Simulation summary

TiMoRe2 (space group Fm-3m), (110) surface, 8.8 Å film | PBE | surface energy: 3.01 J m⁻²
(110) ScAlN2 surface (space group P4/mmm), 17.2 Å thick film | r2SCAN | E_vac − E_CBM: 2.28 eV
(100) GaAlS3 surface (space group C2/m), 7.6 Å thick film | r2SCAN | calculated energy band gap: 1.17 eV
NiCu (space group P-6m2), Co dopant on a Cu site, 8.33% Co-doped | PBEsol | electronic density of states near the Fermi level (within about 0.4 eV): 1.109 states/eV per atom | degree of spin polarisation around EF: -35.01 % | total magnetic moment per cell: 4.961 μ_B